Computed values

ScMg2Cu (space group Cmcm) by r2SCAN meta-GGA (remark: metallic, and in good metals electrons carry most of the heat) => ratio of bulk to shear moduli (K/G) 2.10, longitudinal elastic wave velocity (v_l) 5.43 km/s, transverse elastic wave velocity v_t 2.93 km/s, average sound velocity 3.27 km/s, Debye temperature T_D 361 K, κ_ph,min 0.86 W/m-K
NaAuGa3 (space group I4mm) by r2SCAN meta-GGA => theoretical band gap with SOC 0.00 eV
CrMnCoGe (space group F-43m) by r2SCAN meta-GGA => ε″ (interband, 0.5 eV) 20, ε″ (interband, 0.75 eV) 13, ε″ (interband, 1 eV) 10, ε″ (interband, 1.25 eV) 10, ε″ (interband, 1.5 eV) 15, ε″ (interband, 2 eV) 16
KLiS2O7 (space group P-1) by r2SCAN meta-GGA => electron effective mass m* 0.63 m0
dicesium neptunyl tetrachloride (space group C2/m) by r2SCAN+rVV10 => density of states effective mass for electrons 9.4 m0, conduction band effective density of states N_c at 300 K 7.3e+20 cm⁻³, splitting between the lowest CB and the next like-spin CB 0.01 eV, spin splitting between the conduction band edges 0.45 eV, density of states effective mass of holes 26 m0, N_V (300 K) 3.3e+21 cm⁻³
ScZrAs2 (space group R-3m) by r2SCAN meta-GGA => ε″ (interband, 0.5 eV) 7.9, ε″ (interband, 0.75 eV) 10, ε″ (interband, 1 eV) 8.1, ε″ (interband, 1.25 eV) 7.6, ε″ (interband, 1.5 eV) 7.7, ε″ (interband, 2 eV) 9.1
Zr2TiRh5 (space group Pbam) by r2SCAN meta-GGA => ε″ (interband, 3 eV) 22, ε″ (interband, 5 eV) 15
Y8Ge3AsTe3 (space group R-3m) by r2SCAN+rVV10 => mean Bader basin volume V_Bader of Y 19.5 Å³, mean Bader basin volume V_Bader of Ge 36.5 Å³, mean Bader basin volume V_Bader of As 34.4 Å³, mean Bader basin volume V_Bader of Te 41.5 Å³
Ni2RhB (space group Cmcm) by r2SCAN meta-GGA => C44 66.1 GPa, C55 136 GPa, C66 118 GPa
TaNbV2Ni2 (space group Amm2) by r2SCAN meta-GGA => C44 83.2 GPa, C55 78.5 GPa, C66 87.5 GPa
Rb3CePu3S8 (space group R-3m) by r2SCAN+rVV10 => rubidium electric field gradient (V_zz) -5.22 ×10²¹ V/m², EFG asymmetry parameter η at the Rb site 0.50, magnitude of the Rb quadrupole coupling constant 16.9 MHz, highest Rb NQR frequency 8.77 MHz
BaVSi2O7 (space group Cmcm) by r2SCAN+U => electron mass parallel to the c-axis 15 m0, electron m* (∥ a) 15 m0
gadolinium cuprate (space group Cmce) by r2SCAN meta-GGA => magnitude of the Cu quadrupole coupling constant 15.5 MHz, highest Cu NQR frequency 7.74 MHz
ScMgPd (space group P-62m) by r2SCAN meta-GGA => C11 105 GPa, C12 77.9 GPa, C13 78.8 GPa, C33 96.7 GPa, C44 25.6 GPa
Rb4KReO6 (space group C2/m) by r2SCAN meta-GGA => m*_h (5° off [10−1]) 6.3 m0, m*_h (7° off [101]) 11 m0, m_h* along b 14 m0
ZrTiMoPt (space group F-43m) by r2SCAN meta-GGA => ε_1 at 633 nm 2.6, Im(ε) at 633 nm 27
Mg3MoPd12 (space group P4/mmm) by r2SCAN meta-GGA => plasma frequency 3.31 eV, RMS Fermi velocity 3.03 ×10⁵ m/s, λ × ρ_0 16.6 ×10⁻¹⁶ Ω m², min. plasma freq. 2.33 eV, maximum Drude plasma frequency 3.71 eV, ρλ product along the best axis 13.9 ×10⁻¹⁶ Ω m²
NaFeNbS3 (space group P21/m) by r2SCAN meta-GGA => n(Fe 3d) per atom summed over filled states 6.6, occupied Fe 3d band center relative to the valence band maximum -2.65 eV, n(Nb 4d) per atom summed over filled states 4.0, n(S 3p) per atom summed over filled states 4.7, occupied S 3p band center relative to the valence band maximum -3.70 eV
NaLi3Rh2O6 (space group C2/m) by r2SCAN meta-GGA => E_f -1.5 eV per atom
MnMoN2 (space group P63/mmc) by r2SCAN meta-GGA => bulk modulus K 261 GPa
C12H10AgN5O3 (space group P-1) by HSE06 hybrid DFT => theoretical minimum direct band gap 3.91 eV, theoretical band gap with SOC 3.86 eV
Rh2CuZn (space group Cm) by r2SCAN meta-GGA => Rh 4d projected DOS at the Fermi level (states/eV per Rh atom) 1.44, Cu 3d projected DOS at the Fermi level (states/eV per Cu atom) 0.36, Zn 3d projected DOS at the Fermi level (states/eV per Zn atom) 0.016
VMoTeSe3 (space group P3m1) by r2SCAN+rVV10 => V spin moment magnitude (with SOC) 1.11 μ_B, net spin magnetisation including spin-orbit coupling 1.01 μB per formula unit
FeRh3Pt12 (space group P4/mmm) by r2SCAN meta-GGA => on-site magnetic moment m_Fe 3.55 μ_B
CsRbCd2F6 (space group P4/mmm) by r2SCAN meta-GGA => splitting of the top two valence bands 0.00 eV
Mn8Ga4CN3 (space group P-3m1) by r2SCAN meta-GGA => avg. Bader charge (Mn) 0.93 e, avg. Bader charge (Ga) -0.35 e, avg. Bader charge (C) -1.39 e, avg. Bader charge (N) -1.55 e
Cs3RbZn2Ge2 (space group Pm) by r2SCAN meta-GGA => hole effective mass at 13 degrees from the crystallographic a direction 0.70 m0, m_h* along b 0.76 m0, effective mass of holes at 13° to the ab-plane normal 3.5 m0
Na7Fe3O8 (space group P-1) by r2SCAN+U => C11 107 GPa, C12 38.7 GPa, C13 28.5 GPa, C22 107 GPa, C23 43.6 GPa, C33 94.0 GPa
BaEuAl4O8 (space group Imm2) by r2SCAN meta-GGA => density of states effective mass for electrons 0.35 m0, conduction band effective density of states N_c at 300 K 5.1e+18 cm⁻³, splitting between the lowest CB and the next like-spin CB 1.85 eV, spin splitting between the conduction band edges 0.04 eV, ΔE to next VB (same spin) 0.00 eV
LaMgPdSn2 (space group I-4m2), 119Sn Mössbauer spectrum by r2SCAN meta-GGA => Sn IS vs. CaSnO3 or SnO2 1.77 mm/s, quadrupolar splitting for Sn -1.03 mm/s, tin electric field gradient (V_zz) 11.7 ×10²¹ V/m², EFG asymmetry parameter η at the Sn site 0.62
V6Rh5Ir (space group C2/m) by r2SCAN meta-GGA => C44 131 GPa, C55 96.1 GPa, C66 155 GPa, C15 -28.0 GPa, C25 5.7 GPa, C35 3.8 GPa
Rb3Nb2S11 (space group P21/c) by HSE06 hybrid DFT => theoretical energy band gap 2.4 eV